Q: What does HSE06 give for V(Cu)× in MgRhCu₂ (P4/mmm, tetragonal) (32 atoms per supercell, pure elements as reference) (remark: doubtful: it includes the strain energy of another functional's geometry)?
A: The formation energy is 1.4 eV.

Task: estimate the PBEsol result for the Ti₂VC₃ (100) surface (I4/mmm, tetragonal) (film thickness 4.5 Å) (remark: doubtful).
Answer: work function 4.1 eV